Calculations on Si substituting for Al at the coincidence interface of Al3Sc(111) with two sheets of graphene (most stable site, one solute atom per 0.87 nm², matched at 3:16 surface cells, rotated by 30°, graphene strained by 1.8% and 1.8%) with r2SCAN+rVV10 (remark: an idealized interface, with no sites tried inside the graphene) yield a shortest Si-Sc distance from the solute of 2.81 Å, a shortest Si-Al distance from the solute of 2.82 Å, a Bader charge of the Si solute of -1.44 e and a Voronoi volume of the Si solute of 20.7 Å³.
With r2SCAN meta-GGA, we obtain for the antiphase domain boundary on (112) in NiAl (Pm-3m, no. 221) (R = 1/2[11-1]) (remark: this method missed its lab check) a fault energy of 826 mJ/m².
With DFT-LDA, we obtain for rock salt GaN with B on 2.08% of the cation sites (stress-free, one quasi-random Ga47BN48 cell) (remark: the same calculation in r2SCAN+rVV10 missed its lab check) an energy relative to the wurtzite phase of 877.5 meV per formula unit.
Calculations on Ge on Al's site in alpha-Al2O3 (R-3c) (charge +1, atom: O with 1 Ge at 1.85 Å and 3 Al at 1.89 to 2.02 Å, 1.8 Å from the defect) with r2SCAN ΔSCF (remark: such values missed their lab check) yield a core-level O 1s binding-energy shift (relative to the perfect crystal) of 0.87 eV, an initial-state part of the O 1s shift (relative to the perfect crystal) of 1.17 eV and a final-state (screening) part of the O 1s shift (relative to the perfect crystal) of -0.30 eV.
Calculations on an isolated Al⁰–I⁰ atom pair (head-on impact, CM-frame energies, lowest electronic state obtained) with scalar-relativistic CCSD(T) (remark: not checked against measurements) yield a distance of closest approach (at 1 eV) of 1.866 Å, a distance of closest approach (at 3 eV) of 1.788 Å, a distance of closest approach (at 10 eV) of 1.617 Å, a distance of closest approach (at 30 eV) of 1.373 Å, a distance of closest approach (at 100 eV) of 1.051 Å and a distance of closest approach (at 300 eV) of 0.796 Å.
Calculations on a Zn atom (bonded to 4 O; 3.58 Å from the defect) at an O vacancy (charge 0; the missing O was bonded to 2 Ga and 2 Zn; nearest metals Ga at 1.4 Å, Ga at 1.6 Å, Zn at 2.1 Å, Zn at 2.6 Å and Ga at 3.4 Å) in amorphous Ga-Zn oxide (Ga:Zn = 2:1) with LAK on r2SCAN geometries (remark: such values missed their lab check; a learned potential made the glass) yield a quadrupole coupling C_Q of ⁶⁷Zn of 29.9 MHz.
Calculations on the RhCl(CO)2* fragmentation step giving RhCl(CO)* + CO* on a RhAl(110) slab with an Al/Rh mixed termination with rev-vdW-DF2 (remark: this method puts whole depositions too far uphill) yield a reaction energy (each species adsorbed separately) of -0.68 eV.
With HSE06 + Boltzmann transport with a constant relaxation time, we obtain for LaB2C2 (P4/mbm, no. 127) (r2SCAN-optimized geometry) (remark: the same calculation in r2SCAN missed its lab check on Hall coefficients for a constant mean free path) an ordinary weak-field Hall coefficient at 295 K (negative if electron-like) (field along a) of -2.48 ×10⁻¹⁰ m³/C, an ordinary weak-field Hall coefficient at 295 K (negative if electron-like) (field along c) of -3.32 ×10⁻¹⁰ m³/C and an ordinary weak-field Hall coefficient at 295 K (negative if electron-like) (averaged over directions) of -2.76 ×10⁻¹⁰ m³/C.
With DFT-LDA, we obtain for tetragonal (P42/nmc) Hf0.5Zr0.5O2 with Ti on 9.38% of the cation sites (stress-free, one quasi-random Zr15Hf14Ti3O64 cell) (remark: not checked against measurements) a mean optical permittivity of 5.51.
With PBE0-D3(BJ)//ωB97X-D3(BJ), we obtain for gaseous FeS (name: iron monosulfide) (remark: not checked against measurements; a ground state's spin is unsure) an adiabatic ionization energy of 8.08 eV, an adiabatic electron affinity of 1.79 eV and an anion vertical detachment energy of 1.87 eV.
With r2SCAN-D4//ωB97X-D3(BJ), we obtain for an intermediate of the gas-phase protolysis NbBr5 + N2H4 → Nb(NH2NH)Br4 + HBr (singlet, whose only reacting bonds are the old H-N and the new Nb-N) (remark: not checked against measurements) an enthalpy at 298 K relative to the separated reactants of -46.8 kJ/mol.
Calculations on antipolar orthorhombic ZrO2 (space group Pbca) in which lanthanum and gadolinium substitute for 6.25% and 6.25% of the cations, respectively, and 3.12% of the oxygen sites are left empty to compensate (fully relaxed, single Zr28La2Gd2O62 SQS) with r2SCAN+rVV10 yield an effective coordination number of O of 3.3 and a mean bond length of O of 2.157 Å.
Calculations on the gas-phase dissociation Si(NMe2)3(OH) → Si(NMe2)2(OH) + NMe2 with B2GP-PLYP-D3(BJ)//ωB97X-D3(BJ) (remark: not checked against measurements) yield a bond dissociation energy at 0 K of 4.25 eV.
With CCSD(T)//ωB97X-D3(BJ), we obtain for the homogeneous gas reaction Ga(CH3)3 + Cl → Ga(CH2)(CH3)2 + HCl (abstraction by Cl) a reaction enthalpy at 298 K of -14.0 kJ/mol.
With optB88-vdW//rev-vdW-DF2, we obtain for the reaction Al(acac)(CH3)2* → Al(CH3)2* + acac* on Mo(111) (acac: acetylacetonate) (remark: this method puts whole depositions too far uphill) a reaction energy (each species adsorbed separately) of -0.29 eV.
With PBE0-D3(BJ)//ωB97X-D3(BJ), we obtain for electron-impact ion-pair formation from gas-phase Y(OH)2 yielding Y(OH)⁺ and OH⁻ (remark: not checked against measurements) a thermochemical threshold energy at 0 K of 9.41 eV.